First-principles data

Q: What does r2SCAN give for monoclinic In2TlN3O6 [C2] (remark: doubtful: the cell and its end members may not have kept one structure)?
A: The energy of mixing from TlNO2 and InNO2 in the P3121 structure is -1.005 meV/atom.